First-principles data

Crystal	Space group	System	Theory	Remark	Result
trigonal intermetallic Hf₃RhCu₂Al₃	P31m, no. 157	-	mBEEF	-	electronic density of states near the Fermi level (within about 0.4 eV) 0.630 states/eV per atom
cubic hafnium rhodium carbide Hf₂Rh₆C	Fm3̄m, no. 225	-	HSE06	-	electronic density of states near the Fermi level (within about 0.4 eV) 0.439 states/eV per atom
orthorhombic intermetallic Ag₂Cu₃NiSn₂	Pmm2, no. 25	neutral nickel on the copper site (next to 4 Ag, 4 Cu and 4 Sn), calculated in a cell of 32 atoms	PBEsol	-	electronic density of states near the Fermi level (within about 0.4 eV) 0.379 states/eV per atom
hexagonal intermetallic BaSr₂Ag₆	P6/mmm, no. 191	neutral interstitial silver, calculated in a cell of 27 atoms	HSE06	-	electronic density of states near the Fermi level (within about 0.4 eV) 0.348 states/eV per atom
tetragonal intermetallic ScPd₁₄Zn	P4/mmm, no. 123	neutral palladium-site vacancy (site 4 of 5), calculated in a cell of 32 atoms	r2SCAN+SOC	-	electronic density of states near the Fermi level (within about 0.4 eV) 0.990 states/eV per atom
ScPtAu	I4mm	Ti substituting for Sc, 20% Ti	WC	-	electronic density of states near the Fermi level (within about 0.4 eV) 0.470 states/eV per atom
monoclinic Sn₄S₅Te₃	Pm, no. 6	neutral sulfur on the tellurium site (site 2 of 3), calculated in a cell of 24 atoms	r2SCAN+D3(BJ)	-	electronic density of states near the Fermi level (within about 0.4 eV) 0.117 states/eV per atom
orthorhombic TaMoS₃Te	Imm2, no. 44	-	r2SCAN+rVV10	-	electronic density of states near the Fermi level (within about 0.4 eV) 0.304 states/eV per atom
Bi4As3	R-3m	neutral Bi vacancy (6-fold site), 28-atom cell	PBEsol	-	electronic density of states near the Fermi level (within about 0.4 eV) 0.472 states/eV per atom
tetragonal Ru₂Co₂Cu₄Al₇Cd	I4mm, no. 107	long dopant–dopant distance	r2SCAN	-	electronic density of states near the Fermi level (within about 0.4 eV) 0.297 states/eV per atom
tetragonal manganese boride Mn₃B₂	P4/mbm, no. 127	neutral boron-site vacancy, calculated in a cell of 40 atoms	r2SCAN	-	electronic density of states near the Fermi level (within about 0.4 eV) 0.575 states/eV per atom; near-EF spin polarization 40.98 %; maximum local spin moment 2.485 Bohr magnetons
tetragonal intermetallic PdPtCu₂	P4/mmm, no. 123	-	r2SCAN+SOC	doubtful: the average over energy may be far from the value at the Fermi level itself, and can even change the other way	electronic density of states near the Fermi level (within about 0.4 eV) 1.033 states/eV per atom
rhombohedral Sc₈Bi₃AsTe₄	R3̄m, no. 166	phosphorus dopant on a tellurium site (site 1 of 2), 1 of 8 replaced	LDA	-	electronic density of states near the Fermi level (within about 0.4 eV) 0.531 states/eV per atom
tetragonal intermetallic TiWRu₃Co₃	P4mm, no. 99	-	PBEsol	-	electronic density of states near the Fermi level (within about 0.4 eV) 1.109 states/eV per atom
rhombohedral BiSbAs₂	R3m, no. 160	germanium dopant on an antimony site, 1 of 7 replaced	rVV10	-	electronic density of states near the Fermi level (within about 0.4 eV) 0.194 states/eV per atom
tetragonal intermetallic Sc₅RhAg₄	P4/mmm, no. 123	tantalum dopant on a scandium site (next to 8 Ag), 1 of 20 replaced	PBEsol	-	electronic density of states near the Fermi level (within about 0.4 eV) 0.904 states/eV per atom
Pt2Se3Te	P3m1	-	rVV10	-	electronic density of states near the Fermi level (within about 0.4 eV) 0.345 states/eV per atom
rhombohedral SnSi₄Ge₅	R3m, no. 160	-	optB88-vdW	-	electronic density of states near the Fermi level (within about 0.4 eV) 0.057 states/eV per atom
hexagonal Zr₅BSn₃	P6₃/mcm, no. 193	neutral zirconium-site vacancy (17-fold site), calculated in a cell of 36 atoms	r2SCAN-L	-	electronic density of states near the Fermi level (within about 0.4 eV) 0.646 states/eV per atom
rhombohedral intermetallic Cu₄Zn₃	R3̄, no. 148	aluminum dopant on a zinc site, Al doping level: 16.7%	r2SCAN+rVV10	-	electronic density of states near the Fermi level (within about 0.4 eV) 0.241 states/eV per atom
Cu3BiO4	Pm-3n	neutral H interstitial, 32-atom cell	HSE06	-	electronic density of states near the Fermi level (within about 0.4 eV) 0.262 states/eV per atom
inverse spinel nickel cobaltite	Imma, no. 74	-	r2SCAN	-	electronic density of states near the Fermi level (within about 0.4 eV) 0.390 states/eV per atom; near-EF spin polarization 32.30 %; maximum local spin moment 2.388 Bohr magnetons
L12 Ag₃In	-	bismuth dopant on an indium site, 1 of 8 replaced	MS1	doubtful	electronic density of states near the Fermi level (within about 0.4 eV) 0.322 states/eV per atom
hexagonal intermetallic Hf₂NiAl₃	P6₃/mmc, no. 194	molybdenum dopant on a hafnium site, 1 of 12 replaced	HSE06	-	electronic density of states near the Fermi level (within about 0.4 eV) 0.562 states/eV per atom
orthorhombic intermetallic BaZn₅	Cmcm, no. 63	gallium dopant on a zinc site (site 2 of 3), 1 of 20 replaced	optB88-vdW	-	electronic density of states near the Fermi level (within about 0.4 eV) 0.361 states/eV per atom
cubic manganese cobalt selenide MnCo₃Se₄	P4̄3m, no. 215	-	r2SCAN	-	electronic density of states near the Fermi level (within about 0.4 eV) 0.823 states/eV per atom; near-EF spin polarization 18.97 %; maximum local spin moment 2.605 Bohr magnetons
monoclinic Sc₄GeTe₄	C2/m, no. 12	antimony dopant on a tellurium site (4-fold site), 1 of 24 replaced	r2SCAN	-	electronic density of states near the Fermi level (within about 0.4 eV) 0.161 states/eV per atom
Ti2IrNiCu2Al2	P-4m2	neutral Al-on-Ir antisite, 32-atom cell	PBEsol	-	electronic density of states near the Fermi level (within about 0.4 eV) 0.502 states/eV per atom
tetragonal intermetallic Au₅Ag₄	I4/mmm, no. 139	copper dopant on a gold site (next to 4 Ag and 8 Au), 1 of 15 replaced	PBEsol	-	electronic density of states near the Fermi level (within about 0.4 eV) 0.273 states/eV per atom
tetragonal intermetallic PtAgCu₂	I4/mmm, no. 139	-	HSE06	-	electronic density of states near the Fermi level (within about 0.4 eV) 0.212 states/eV per atom
orthorhombic Hf₂NbSiC₄	Pmc2₁, no. 26	-	SCAN	-	electronic density of states near the Fermi level (within about 0.4 eV) 0.323 states/eV per atom
orthorhombic intermetallic Ti₄NiAgAl₆	Imm2, no. 44	-	HSE06	-	electronic density of states near the Fermi level (within about 0.4 eV) 0.467 states/eV per atom